First-principles data

amorphous InGaZnO4, O atom (bonded to 4 In at 2.10 to 2.39 Å), defect-free, quenched sample 2 / LAK on r²SCAN geometries (remark: such values missed their lab check; a learned potential made the glass) / NQCC C_Q for ¹⁷O -2.25 MHz